Simulation summary

Q: What does r²SCAN+rVV10 give for Ti(OiPr)4 adsorbed on Ge(100)-(2×1), with one OH and one H on each dimer, and every OH on the same side of the row (coverage 0.39 per nm², intact) (remark: at best metastable, as a reacted form is lower in r2SCAN+rVV10)?
A: The minimum Ti-O distance between adsorbate Ti and surface O is 2.32 angstrom, the min. d(H···O), H-bond with surface O-H as the donor is 1.73 angstrom, the largest Ti-O bond length change, adsorbed minus free molecule is 0.066 angstrom and the largest C-O bond length change, adsorbed minus free molecule is 0.011 angstrom.